The band of the Si-O stretch of OH bonded to Hf and Si (one mode per cell) at the reacting site before the step O-HfCl3* + H2O → O-HfCl2(OH)* + HCl (earlier: HfCl4 binds at O-H and loses Cl as HCl) on α-cristobalite SiO2(101) with a single-silanol density of 4.9 nm⁻² (1.6 nm² cell) was studied in rev-vdW-DF2 (remark: such values missed their lab check in r2SCAN+rVV10; less sure, as it couples to atoms that were held), where its harmonic wavenumber equals 799 cm-1.
The band of the rock of SiH2 bonded to Cl and Ge (one mode per cell) at the reacting site after the step SiH3Cl(g) → SiH2Cl* + H* (at the two atoms of one dimer (bare Si and bare Ge)) on clean Si(001)-(2×1) surface (2.4 nm² cell) was studied in rev-vdW-DF2 (remark: the product may have lower forms), where its harmonic wavenumber equals 451 cm-1.